formula	space group	theory	remark	energy of mixing ΔE_mix (reference states: Ba2Se3 and Ba2S3, both in space group Cmc21) [meV per atom]
Ba2SeS2	Cmc2_1, no. 36	HSE06	doubtful: it includes the strain energy of another functional's geometry	8.410